DFT results

| Compound | Space group | System | Theory | Remark | Result | experiment |
|---|---|---|---|---|---|---|
| HCoOCl | No. 186 | - | r2SCAN+rVV10 | - | maximum site-projected spin moment 2.643 Bohr magnetons | - |
| Y$_{6}$Ag$_{4}$AlGa | No. 139 | - | optB88-vdW | doubtful: it includes the strain energy of another functional's geometry | mixing energy relative to Y$_{3}$Ag$_{2}$Al and Y$_{3}$Ag$_{2}$Ga in the P4/mmm structure 3.402 meV per atom | - |
| Ca$_{3}$Bi$_{2}$Sb(10$\bar{1}$0) slab | No. 193 | 14.3 Å slab | MACE-MPA-0 (machine-learned potential) | - | surface energy 0.57 J/m2 | - |
| Ir$_{3}$Rh | No. 12 | $\mathrm{Ir_{Rh}}$[0], supercell of 32 atoms, under iridium-rich conditions | PET-OMAD-S (machine-learned potential) | - | E$_{f}$ -0.03 eV | - |
| TaMoO$_{4}$ | No. 109 | - | SCAN | - | computed electronic band gap 0.00 eV | - |
| Ge$_{7}$SSe$_{2}$Te$_{4}$ | No. 8 | $\mathrm{Se_{Te}}$[0] (site 3 of 4), 42-atom host supercell, chemical potentials taken from the elemental phases | MS0 | doubtful: it includes the strain energy of another functional's geometry | E$_{f}$ -0.13 eV | - |
| Cu$_{3}$AsS$_{4}$ | No. 31 | $\mathrm{Au_{As}}$, on 1 of 4 sublattice sites | TASK | - | computed energy gap between occupied and unoccupied states 0.000 eV | - |
| Mg4La2AuAg | Amm2 | (110) surface, 4.0 Å film | PET-OMAD-S (machine-learned potential) | - | surface energy 0.83 J/m2 | - |
| LaY$_{2}$Fe$_{8}$Ni | No. 160 | - | BEEF-vdW | doubtful: the average over energy may be far from the value at the Fermi level itself, and can even change the other way | average DOS within approximately ±0.4 eV of the Fermi level 1.003 states/eV per atom | - |
| Hf$_{2}$Co$_{12}$Si$_{7}$ | No. 174 | $\mathrm{V_{Co}}$[0] (9-fold site), simulation box of 42 atoms | DFT (r2SCAN) | doubtful: the moment doesn't fit the electron count, so bands are partly filled on this k-mesh | computed energy gap between occupied and unoccupied states 0.000 eV | - |
| CoNiW$_{2}$P$_{4}$ | No. 164 | - | hybrid DFT (HSE06) | - | computed electronic band gap 0.00 eV | - |
| Cd$_{2}$HgZnTe$_{4}$ | No. 111 | $\mathrm{In_{Zn}}$, on 1 of 4 sublattice sites | DFT (r2SCAN) | - | substitution energy E$_{sub}$ 0.95 eV | - |
| SiSe$_{2}$ | No. 72 | $\mathrm{Sn_{Si}}$, with 10% tin | HISS+SOC | - | computed largest eigenvalue gap in the neighborhood of the Fermi level 3.076 eV; computed energy gap between occupied and unoccupied states 3.076 eV | undoped SiSe2 (phase not stated): band gap = 2.4 eV |
| Pd$_{5}$Au$_{3}$ | No. 65 | - | hybrid DFT (HSE06) | - | θ$_{D}$ from elastic constants 224.7 K | - |
| HfGeO$_{4}$ | No. 141 | - | DFT (PBEsol) | - | hole eff. mass (directional harmonic avg.) 2.315 m0; Voigt–Reuss–Hill shear modulus 91.61 GPa; Young's modulus (Voigt–Reuss–Hill average) 240.9 GPa; C$_{11}$ 384.9 GPa; C$_{12}$ 83.34 GPa; C$_{13}$ 143.9 GPa | - |
| Sr$_{2}$SiO$_{4}$(001) slab | No. 70 | 12.9 Å slab | HISS | - | EA 1.72 eV | - |
| Nb$_{2}$Ru$_{6}$B | No. 225 | - | MVS | - | average DOS within approximately ±0.4 eV of the Fermi level 0.714 states/eV per atom | - |
| Fe$_{4}$CoPd$_{2}$Ni(110) slab | No. 99 | 9.4 Å slab | DFT (r2SCAN) | - | electron work function 4.59 eV | - |
| In$_{2}$Ga$_{4}$As$_{3}$Sb$_{3}$ | No. 157 | $\mathrm{Si_{As}}$, on 1 of 9 sublattice sites | optB88-vdW | doubtful: it includes the strain energy of another functional's geometry | substitution energy E$_{sub}$ 1.10 eV | - |
| Ti$_{3}$MoN$_{2}$(100) slab | No. 12 | 12.7 Å slab | DFT (r2SCAN) | - | surface energy 1.79 J/m2 | - |
| Ag$_{2}$Cu$_{3}$Al$_{8}$(110) slab | No. 65 | 20.5 Å slab | r2SCAN+SOC | - | average DOS within approximately ±0.2 eV of the Fermi level 0.258 states/eV per atom | - |
| CsHg | No. 2 | $\mathrm{Zn_{Hg}}$ (9-fold site), on 1 of 16 sublattice sites | hybrid DFT (HSE06) | - | average DOS within approximately ±0.4 eV of the Fermi level 0.609 states/eV per atom | - |
| MgTi$_{2}$C(11$\bar{2}$0) slab | No. 160 | 7.7 Å slab | DFT (r2SCAN) | - | average DOS within approximately ±0.2 eV of the Fermi level 0.790 states/eV per atom | - |
| SrMg$_{2}$AuGa | No. 107 | $\mathrm{V_{Ga}}$[0], 25-atom host supercell, chemical potentials taken from the elemental phases | hybrid DFT (HSE06) | doubtful: it includes the strain energy of another functional's geometry | E$_{f}$ 0.77 eV | - |
| RuPtNi$_{2}$Al$_{4}$(110) slab | No. 99 | 10.6 Å slab | DFT (PBEsol) | - | electron work function 4.84 eV | - |
| MgZn$_{3}$S$_{2}$Se$_{2}$ | No. 25 | - | DD-r2SCANH+SOC | - | computed electronic band gap 3.37 eV | - |
| Ti3TaGe2Si6 | C222 | neutral Ti vacancy (next to 4 Ge and 6 Si), 48-atom cell | hybrid DFT (HSE06) | - | average DOS within approximately ±0.4 eV of the Fermi level 0.231 states/eV per atom | - |
| eulytine (Bi$_{4}$Si$_{3}$O$_{12}$) | - | $\mathrm{Au_{Bi}}$, on 1 of 8 sublattice sites | DFT (r2SCAN) | - | substitution energy E$_{sub}$ 5.26 eV | - |
| Hf$_{3}$ZrTiSe$_{10}$ | - | $\mathrm{Cl_{Se}}$ (site 2 of 10) in a sheet, on 1 of 20 sublattice sites | DFT (r2SCAN) | - | substitution energy E$_{sub}$ -0.67 eV | - |
| BaCrO$_{4}$(001) slab | No. 63 | 4.0 Å slab | hybrid DFT (HSE06) | - | computed electronic band gap 4.41 eV | bulk BaCrO4 (Pnma): band gap = 2.63 eV |
| Hf$_{3}$Zr$_{2}$S$_{6}$Te$_{4}$ | No. 1 | $\mathrm{V_{Te}}$[0] (site 3 of 4), 30-atom host supercell, chemical potentials taken from the elemental phases | optB88-vdW | doubtful: it includes the strain energy of another functional's geometry | E$_{f}$ 2.79 eV | - |
| KAg$_{3}$ZrSe$_{4}$ | No. 215 | $\mathrm{Cd_{Ag}}$, with 16.7% cadmium | hybrid DFT (HSE06) | - | computed largest eigenvalue gap in the neighborhood of the Fermi level 1.455 eV; computed energy gap between occupied and unoccupied states 0.000 eV | - |